Compound	Theory	Remark	Result
CH₂CHCH(a) → CHCHCH(a) + H(a) on NiAl(110)-Al/Ni	optB88-vdW//rev-vdW-DF2	the same calculation in rev-vdW-DF2 missed its lab check	activation energy (Ea) relative to the adsorbed reactant state 0.68 eV
surface dissociation step SiHSiH(ad) → 2 SiH(ad) on ruthenium(10-11)	r2SCAN+rVV10//rev-vdW-DF2	the same calculation in rev-vdW-DF2 missed its lab check; an adsorbate has partly split	activation energy (Ea) relative to the adsorbed reactant state 0.79 eV
reaction Ir(cyclo[CCH2CH2CHCHCH2CH2CH])(MeCp)* → Ir(MeCp)* + cyclo[CCH2CH2CHCHCH2CH2CH]* on Ir(211)	r2SCAN+rVV10//rev-vdW-DF2	the same calculation in rev-vdW-DF2 missed its lab check	activation energy (Ea) relative to the adsorbed reactant state 0.05 eV
surface dissociation step C₂H₂(ad) → 2 CH(ad) on nickel(111)	RPBE//rev-vdW-DF2	-	activation energy (Ea) relative to the adsorbed reactant state 1.09 eV; Ea,app (from the gas-phase reactant) -0.90 eV
dissociation of adsorbed CCHC(C)O into adsorbed CCC(C)O and H on Mo(110)	r2SCAN+rVV10//rev-vdW-DF2	the same calculation in rev-vdW-DF2 missed its lab check	activation energy (Ea) relative to the adsorbed reactant state 0.98 eV
rearrangement of the cyclic adsorbate C(CH)CCHCHCH to adsorbed CHCCHCHCHC on the silicon-terminated (011) facet of IrSi in the b < a < c setting	optB88-vdW//rev-vdW-DF2	the same calculation in rev-vdW-DF2 missed its lab check; a much lower path may exist	activation energy (Ea) relative to the adsorbed reactant state 1.67 eV
reaction Al(N(CH3)2)2(Cp)* → Al(N(CH3)2)(Cp)* + N(CH3)2* on Al-terminated θ-CuAl2(001)	r2SCAN+rVV10//rev-vdW-DF2	the same calculation in rev-vdW-DF2 missed its lab check	activation energy (Ea) relative to the adsorbed reactant state 0.87 eV; Ea,app (from the gas-phase reactant) -1.92 eV
the reaction BCl3* → BCl2* + Cl* on Cu(111)	optB88-vdW//rev-vdW-DF2	the same calculation in rev-vdW-DF2 missed its lab check	activation energy (Ea) relative to the adsorbed reactant state 0.18 eV; Ea,app (from the gas-phase reactant) -0.22 eV